DFT results

## CrPt9Sb2 in P4/mmm, no. 123
r2SCAN results
states at Fermi level with spin-orbit coupling: 0.55 per eV per atom

## MnZnSb in P21/m, no. 11
r2SCAN results
field gradient Vzz (Mn): 1.33 ×10²¹ V/m²
field gradient's asymmetry (Mn): 0.53
quadrupole coupling size (Mn): 10.6 MHz
highest NQR line (Mn): 3.03 MHz
field gradient Vzz (Zn): -2.50 ×10²¹ V/m²
field gradient's asymmetry (Zn): 0.51

## V4O3F9 in P1, no. 1
r2SCAN+U results
mean Bader basin volume (V): 7.1 Å³
mean Bader basin volume (O): 14.9 Å³
mean Bader basin volume (F): 13.9 Å³

## LaC in C2/m
r2SCAN+rVV10 results
states at the Fermi level per eV per atom of its element (La 5d): 0.55
states at the Fermi level per eV per atom of its element (La 4f): 0.075
states at the Fermi level per eV per atom of its element (C 2p): 0.21

## RaRhF6 in R-3m, no. 166
HSE06 results
sizes of the largest moments within atomic spheres (Rh): 0.62 μB

## RbHoMgBr6 in P-31c, no. 163
r2SCAN+rVV10 results
nearest neighbours (Mg–Br): 2.68 Å
nearest neighbours (Ho–Br): 2.77 Å
nearest neighbours (Rb–Br): 3.37 Å

## Tl2AgCrCl6 in C2/m
r2SCAN+U+rVV10 results
energy above hull: 4 meV/atom
density: 5.29 g/cm³
formation energy with spin-orbit coupling: -1.144 eV/atom

## YAu2In4 in P21/m, no. 11
r2SCAN results
field gradient Vzz (Y): 5.62 ×10²¹ V/m²
field gradient's asymmetry (Y): 0.09